Calculated properties

With DD-RSH-CAM, we obtain for a N vacancy (V_N) in BaMg₃N₄Ti (Cm) (site 2a at 0.62 0 0.37) (remark: further charges may be stable) a transition level above valence band (+3/+2) of 0.96 eV, a transition level below conduction band (+3/+2) of 2.83 eV, a transition level above valence band (+2/+1) of 1.72 eV, a transition level below conduction band (+2/+1) of 2.07 eV, a transition level above valence band (+1/0) of 2.88 eV and a transition level below conduction band (+1/0) of 0.91 eV.

With HSE06, we obtain for a Ca vacancy (V_Ca) in Ca₂HfO₄ (Pbam) a transition level above valence band (+2/+1) of 0.69 eV and a transition level below conduction band (+2/+1) of 4.78 eV.